[r2SCAN meta-GGA] wurtzite Al0.67Sc0.33N with La on 2.08% of the cation sites, stress-free, one quasi-random Al31Sc16LaN48 cell, single domain (remark: the same calculation in r2SCAN+rVV10 missed its lab check): piezoelectric constant d33 = 20.9 pm/V, piezoelectric constant d31 = -7.6 pm/V, piezoelectric constant d15 = -3.0 pm/V, piezoelectric constant d33,f of a clamped film (along c) = 11.64 pm/V
[PBEsol on r²SCAN+rVV10 geometries] m-HfO2 (-101) slab in vacuum (P21/c, 8 cation layers), 1 × (2 N replacing 3 O) per surface in a 35 Å² cell (remark: not checked against measurements): surface energy (mean of both faces, relative to the crystal and free NH3 and H2O at 0 K) = 3.35 J/m2, energy relative to the bulk monoclinic (P21/c) phase and free NH3 and H2O at 0 K = 906.9 meV per cation, energy change from the bare film (per 3 O replaced by 2 N, taking up NH3 and giving off H2O, negative if favorable) = 4.018 eV, magnitude of the difference between its faces' vacuum levels = 0.00 eV
[r²SCAN+rVV10] amorphous SiO2 film surface with an areal OH density of 4.1/nm², reaction O-H* + Ru(cymene)(chd) → O-Ru(cymene)(chd·H)* (Ru(cymene)(chd) = (1,3-cyclohexadiene)(p-cymene)ruthenium) at a full inhibitor layer of bis(dimethylamino)dimethylsilane (bound by SiMe2(NMe2)2 + H* → SiC4H12N* + C2H7N; 2.1 per nm²), 1.45 nm² supercell (remark: not checked against measurements; one patch of a glass that a learned potential made; the slab has a lower form): reaction energy (from the separated reactants to the adsorbed products) = 0.52 eV
[harmonic transition-state theory on r²SCAN+rVV10//rev-vdW-DF2] decomposition of adsorbed SiI2N(C(CH3)(NCH3))(CH3) to adsorbed N,N'-dimethylacetamidinate and adsorbed SiI2 over the Ni/Si-terminated (111) surface of NiSi, Me-amd: N,N'-dimethylacetamidinate (remark: the same calculation in rev-vdW-DF2 missed its lab check on barriers; only an estimate, as no saddle converged): log10 of the forward rate constant in s⁻¹ (200 °C) = 6.8, log10 of the forward rate constant in s⁻¹ (300 °C) = 7.8, log10 of the forward rate constant in s⁻¹ (400 °C) = 8.5
[transition-state theory on rev-vdW-DF2//r²SCAN+rVV10] clean (100)-oriented TiN surface, (1-ethyl-1,4-cyclohexadiene)(ethylbenzene)ruthenium adsorbed, supercell area 1.16 nm², p_gas = 10 Pa (remark: not checked against measurements; a lower, reacted state exists; crowded by its periodic images): log10 of the equilibrium fractional coverage by the intact molecule, ignoring reactions (250 °C) = -5.0
[DD-r²SCAN] 4H-SiC (#186), Ca(Si), k configuration on the Si sublattice, M(q = 0) = 2 μ_B, M(q = -1) = 1 μ_B (remark: the spin is unsure): mass-weighted displacement ΔQ between the charge states (0/-1) = 1.11 amu^½ Å, largest displacement of an atom between the charge states (0/-1) = 0.11 Å
[r2SCAN meta-GGA] non-crystalline Ga-Zn oxide of metal composition Ga:Zn = 5:1, Ga atom (neighbours O at 1.82, 1.83, 1.88 and 2.03 Å; nearest metal Ga at 2.73 Å; 1.92 Å from the defect) at an O vacancy (charge +2; the missing O was bonded to 3 Ga and 1 Zn; nearest metals Ga at 1.9 Å, Zn at 2.4 Å, Ga at 2.4 Å, Ga at 2.5 Å and Ga at 3.2 Å) (remark: not checked against measurements; a learned potential made the glass; without the cell's charged background, about 0.2 eV higher per unit of positive charge; with the core hole its sign may differ): initial-state Ga 1s binding-energy shift (relative to its element's mean in the defect-free film) = 1.07 eV, initial-state Ga 1s binding-energy shift (relative to the same atom without the defect) = 0.89 eV
[TASK on r²SCAN geometries] W-doped SnO2 (P42/mnm, 2.08% of Sn sites substituted, 5.7×10²⁰ cm⁻³), periodic dopants in charge state q = 0, undoped lattice parameters from r2SCAN, w/o SOC (remark: not checked against measurements; dopant states pin the Fermi level, so the carrier count is an estimate): Fermi level above the conduction band edge (undoped host with as many electrons in rigid bands) = 0.723 eV, density of states at the Fermi level (undoped host with as many electrons in rigid bands) = 1.1e+21 per eV per cm³
[rev-vdW-DF2] monolayer GaSe-type AlS on a polar monolayer of CuInP2S6, √3×√3 on 1×1 cells, rotated by 30°, the polar layer strained to fit, as the polar layer's dipole switches from away from GaSe-type AlS to toward it (remark: not checked against measurements): change in energy = -1.38 meV/Å², change in the electrostatic potential step (vacuum above minus below) = 0.902 V, change in the conduction band offset (GaSe-type AlS's edge minus the polar layer's) = -0.576 eV, change in the mean electrostatic potential at GaSe-type AlS's atoms relative to the polar layer's = 0.490 V
[RPBE] C54 TiSi2, Ta(Ti) (remark: not checked against measurements): lowest principal value of the elastic dipole (positive if it expands the crystal) = 0.6 eV, middle principal value of the elastic dipole (positive if it expands the crystal) = 0.8 eV, highest principal value of the elastic dipole (positive if it expands the crystal) = 1.3 eV
[PBE0-D3(BJ)] gas-phase reaction Sc(OiPr)3 → Sc(OH)(OiPr)2 + propene: magnitude of the transition state's imaginary frequency = 1977 cm-1, C-H distance in the transition state (breaking bond) = 1.412 Å, O-C distance in the transition state (breaking bond) = 1.859 Å, O-H distance in the transition state (forming bond) = 1.236 Å
[ωB97M-V//ωB97X-D3(BJ)] gaseous ZnEt2(AsH3), name: (arsine)diethylzinc (remark: not checked against measurements): vertical ionization energy = 8.37 eV, adiabatic ionization energy = 7.61 eV
[r2SCAN meta-GGA] amorphous phase of In-Ga-Zn-O with 1:1:4 cation stoichiometry, Zn atom (bonded to 4 O; 3.30 Å from the defect) at interstitial H (charge +1; as a hydroxyl; nearest metals In at 2.5 Å, Zn at 2.5 Å, Zn at 2.5 Å, Zn at 2.7 Å and In at 2.8 Å) (remark: not checked against measurements; a learned potential made the glass; includes a lasting rearrangement of the glass; without the cell's charged background, about 0.2 eV higher per unit of positive charge; with the core hole its sign may differ): initial-state Zn 1s binding-energy shift (relative to its element's mean in the defect-free film) = 0.27 eV, initial-state Zn 1s binding-energy shift (relative to the same atom without the defect) = 0.25 eV
[DFT (PBEsol)] the (42-63) twin boundary in hcp Ru (remark: not checked against measurements): work of separation = 5.38 J/m²
[HISS + transition-state theory with a kT/h prefactor] an O vacancy near the interface of amorphous HfO2 on amorphous InGaZnO4, 0.5 Å into the amorphous InGaZnO4 from interface 2, total charge +2, reaction: H in the O vacancy + H on a nearby anion → the vacancy + H2 (remark: one path at one site in one model; the reactants have a lower arrangement; not checked against measurements): log10 of the zero-point-corrected forward rate per second (at 125 °C) = 5.2, log10 of the zero-point-corrected forward rate per second (at 400 °C) = 8.6
[r²SCAN+rVV10] ZrO2:(Lu,Nb) in the polar Pca2₁ phase, on 6.25% and 6.25% of cation sites respectively, σ = 0, Zr28Lu2Nb2O64 SQS (one configuration), monodomain, direction 1 = longest axis, direction 3 = +P defined from the fluorite structure (remark: not checked against measurements): elastic constant C11 = 364 GPa, elastic constant C22 = 380 GPa, elastic constant C33 = 368 GPa, elastic constant C23 = 123 GPa, elastic constant C13 = 106 GPa, elastic constant C12 = 140 GPa
[r2SCAN meta-GGA] Ge (#227), substitutional Zn on the Ge site at the 90° Shockley partial dislocation, Burgers vector 1/6⟨112⟩, line along ⟨110⟩, glide plane (111), core structure: glide set, with the double-period reconstruction, one defect per 16.1 Å of line (remark: not checked against measurements): transition level above the bulk valence band (0/-2, at the core) = 0.05 eV
[LAK + Boltzmann transport with a constant mean free path] Zr5RuSb3 (P63/mcm), r2SCAN structure (remark: not checked against measurements): transverse orbital magnetoresistance Δρ/ρ (averaged over three axes, with field times mean free path at 100 T nm) = 6.9 %, transverse orbital magnetoresistance Δρ/ρ (averaged over three axes, with field times mean free path at 1000 T nm) = 120 %, longitudinal orbital magnetoresistance Δρ/ρ (averaged over three axes, with field times mean free path at 100 T nm) = 4.2 %, longitudinal orbital magnetoresistance Δρ/ρ (averaged over three axes, with field times mean free path at 1000 T nm) = 45 %
[ωB97M-V//ωB97X-D3(BJ)] the gas-phase ion-pair formation e⁻ + V(NH2)4 → V(NH2)3⁺ + NH2⁻ + e⁻ (remark: not checked against measurements): thermochemical threshold energy at 0 K = 9.53 eV
[DFT (PBEsol)] rutile TiO2 with 2 Al for Ti and 1 O vacancy in 12 formula units, one quasi-random cell, stress-free, space group P1, the ideal rutile cell's axes a ≤ b (remark: the same calculation in r2SCAN+rVV10 missed its lab check; the cell is polar, so this may be a frozen ferroelectric's response; undoped rutile TiO2 comes out much too soft): soft-mode frequency along a = 46 cm-1, soft-mode frequency along b = 46 cm-1, soft-mode frequency along c = 72 cm-1, soft-mode share of the ionic permittivity along a = 0.51, soft-mode share of the ionic permittivity along b = 0.55, soft-mode share of the ionic permittivity along c = 0.29
[r2SCAN meta-GGA] amorphous In-Zn oxide (In:Zn = 5:1), O atom (bonded to 4 In and 1 Zn at 2.12 to 2.41 Å), defect-free, quenched sample 1 (remark: such values missed their lab check; a learned potential made the glass; the sign means little, as η is near 1): quadrupole coupling C_Q of ¹⁷O = -1.27 MHz, field-gradient asymmetry η = 0.94
[r²SCAN ΔSCF on r²SCAN+rVV10 geometries] pristine tungsten (110) substrate, Si atom (in C3H9Si; bonded to 3 C, and to 3 W of the surface) of reacted SiMe3Cl (split into C3H9Si (on W) and Cl (on W)), adsorbate coverage of 0.88 per nm² (remark: its lab check passed, but had no case like this; other products may be lower): core-level Si 2p3/2 binding energy (from the Fermi level, calibrated to one measured line) = 99.86 eV
[r²SCAN-D4//PBE0-D3(BJ)] gas-phase reaction Zr(NEt2)4 + NH3 → Zr(NH2)(NEt2)3 + HNEt2 (remark: not checked against measurements): reaction enthalpy at 298 K = -4.9 kJ/mol
[ωB97M-V/C-PCM//B3LYP-D4] Si–N bond-breaking reaction between NH2O⁻ and a cluster mimicking silicon nitride (Si(NH2)3-N(SiH3)2) under aqueous conditions, microsolvated by 3 extra waters, 1 mol/L etchant, associative route (remark: this method missed its lab check; the change with temperature is unreliable; ωB97M-V's Si-N barriers are far below those from measured etch rates): log10 of the Eyring rate per bond in s⁻¹ (80 °C, 1 mol/L of etchant) = -3.9
[ωB97X-D3(BJ)] gaseous Si(nPr)Cl2, name: dichloro(propyl)silicon: zero-point energy = 2.680 eV
[r²SCAN+rVV10] Ti-substituted Pca2₁ Hf0.5Zr0.5O2, 6.25% of cation sites, (001) film with ε_xx = ε_yy = -3% in the film plane, one Hf15Zr15Ti2O64 SQS supercell, all polar units switched together via the tetragonal phase: volume per cation site (at the transition state) = 31.86 Å³, theoretical band gap (at the transition state) = 3.46 eV
[r²SCAN-D4//ωB97X-D3(BJ)] O⁺ fragment ion production via e⁻ + HfOCl → HfCl + O⁺ + 2e⁻ in the gas phase (remark: not checked against measurements): thermochemical threshold energy at 0 K = 21.58 eV
[DD-r²SCAN] diamond cubic Si (Fd-3m), Ga on Si's site next to In on Si's site, in its lowest form at each charge: relaxation volume (charge 0) = 15.3 Å³, slope of the formation energy with tensile biaxial strain in the (001) plane (charge 0) = -120 meV/%, slope of the formation energy with tensile strain under uniaxial stress along [110] (charge 0, minimum over orientations) = -104 meV/%, slope of the formation energy with tensile strain under uniaxial stress along [110] (charge 0, maximum over orientations) = -8 meV/%
[HISS] a C dangling bond (backed by three Si) near the interface of SiO2 on the polar faces of 4H-SiC, 0.8 Å into the 4H-SiC from interface 2, the C face, (000-1), of 4H-SiC against SiO2, total charge 0, reaction: C-H + HF → C-F + H2 (remark: one path at one site in one model; not checked against measurements): reaction energy (final less initial state) = 2.26 eV
[r²SCAN+rVV10//rev-vdW-DF2] SiH2F2(a) → SiH2F(a) + F(a) on the Si-terminated (111) face of NiSi2 (remark: the same calculation in rev-vdW-DF2 missed its lab check): activation barrier from the adsorbed reactant = 0.97 eV, energy of the transition state relative to the gas-phase reactant = 0.73 eV
[r²SCAN + Boltzmann transport (3- and 4-phonon and isotope scattering)] GaN, at 300 K within the relaxation time approximation: phonon frequency (below which 10% of the heat is carried) = 1.0 THz, phonon frequency (below which 50% of the heat is carried) = 3.4 THz, phonon frequency (below which 90% of the heat is carried) = 6.7 THz
[r²SCAN with semicore states] amorphous InGaZnO4 (cooled at 270 K/ps), O atom (bonded to 2 In and 1 Ga at 1.82 to 2.18 Å) (the lower in coupling of 2 such), defect-free, quenched sample 3 (remark: such values missed their lab check; a learned potential made the glass): quadrupole coupling C_Q of ¹⁷O = 4.57 MHz